| crystal | symmetry | system | functional | remark | result | observed |
|---|---|---|---|---|---|---|
| aluminium | Fm-3m, cubic | - | EAM (force field) | - | GH 25.65 GPa; VRH-averaged elastic modulus E 69.06 GPa; second-order elastic constant C11 104.6 GPa; second-order elastic constant C12 59.97 GPa; second-order elastic constant C44 28.15 GPa | shear modulus = 26 GPa (typical value), Young's modulus = 70 GPa (fcc), C11 = 106.8 GPa (fcc, 298 K), C12 = 60.7 GPa (300 K), C44 = 28.5 GPa (single crystal, 293 K, ultrasonic) |
| Pd5SeZn | P4/mmm, tetragonal | - | PBEsol | without LO-TO splitting | maximum zone-center phonon frequency (no LO-TO splitting) 231 cm-1 | - |
| TiSi | Cmmm | +1.5% biaxial strain in the (010) plane | PET-OMat-S (machine-learned potential) | - | volume per atom 14.6 Å³ per atom | - |
| InN6Sc5 | Cmmm, orthorhombic | -3% biaxial strain in the (001) plane, other dimensions held | PBEsol | doubtful: the gap is so narrow that the bands may be crossed or inverted | calculated Eg (direct) 0.297 eV | - |
| KLaTi2O6 | Amm2 | - | PBEsol | - | lattice constant a 7.792 Å; lattice parameter b 5.489 Å; c-axis lattice parameter 5.489 Å; ρ 5.230 g/cm^3; mean NN distance 2.078 Å | - |
| Na2LiSbO4 | P-6m2 | +1% biaxial strain in the (0001) plane | r2SCAN+D3(BJ) | - | volume per atom 12.7 Å³ per atom | - |
| cadmium(II) oxide | - | atomically thin sheet | MACE-MPA-0 (machine-learned potential) | - | min. optical phonon freq. at Γ (imag. as negative) 72.24 cm-1 | - |
| Ba3HfO5 | I4/mcm | - | SevenNet-0 (machine-learned potential) | - | second-order elastic constant C44 26.13 GPa | - |